Simulation summary

hydroxylated ($\bar{1}$11) surface of monoclinic HfO$_2$, bearing 2.3 terminal and 2.3 bridging OH groups per square nanometre, reaction O-Ta(NMe2)4* + H2O → O-Ta(NMe2)3(OH)* + HNMe2 (co-reactant's ligand exchange; following O-H* + Ta(NMe2)5 → O-Ta(NMe2)4* + HNMe2; the grafted Ta is bonded to one O and one OH of the surface), 1.31 nm² surface cell
functional: r2SCAN+rVV10
remark: this method missed its lab check on barriers; a barrierless path may exist; the barrier may be largely the molecule's release from another site
barrier height referenced to the adsorbed state: 1.24 eV
transition state energy with respect to the isolated reactants: 0.15 eV
E$_a$,rev (from adsorbed products): 0.58 eV

hexagonal GaN, N vacancy neighboring a substitutional Mg impurity at the Ga site, total magnetic moment 1 μB for q = +1 and 0 μB for q = 0
functional: r2SCAN + one-dimensional multiphonon theory with HSE06 coupling
remark: one charge is never the lowest (negative U); such values missed their lab check badly, and real capture can be far faster
hole trapping cross-section at room temperature, direct multiphonon mechanism, trap charge 0 before capture: 1.2e-16 cm²

clean TiN(100), surface Ti atom (bonded to 5 N, and to F of the adsorbate; 0.1 Å below the adsorbate-free surface's top heavy atom; one of 2 alike) beside intact adsorbed CF2, adsorbed at an areal density of 0.86/nm²
functional: RPBE ΔSCF on r2SCAN+rVV10 geometries
remark: its lab check passed, but had no case like this
ΔBE(Ti 2p3/2) vs. the substrate peak: 0.03 eV

reaction WH2Cp2* → WH2(cyclo[CCHCHCHCH])(Cp)* + H* on W(110)
functional: rev-vdW-DF2
remark: this method missed its lab check; an adsorbate's ring lies on the surface, and has nearly left its metal; it probably has a faster way to split
intrinsic activation energy of the surface step, from the adsorbed reactant: 0.75 eV